| formula | case | method | remark | ⁶⁷Zn quadrupolar coupling constant C_Q [MHz] |
|---|---|---|---|---|
| amorphous In-Zn mixed oxide with a molar In-to-Zn ratio of 1:5 | Zn atom (bonded to 4 O; 2.97 Å from the defect) at interstitial H (charge -1; as H on metal; nearest metals Zn at 1.7 Å, In at 1.9 Å, Zn at 2.7 Å, Zn at 2.8 Å and Zn at 3.0 Å) | HSE06 on r2SCAN geometries | such values missed their lab check; a learned potential made the glass; usually not the lowest form at this charge; includes a lasting rearrangement of the glass | -16.0 |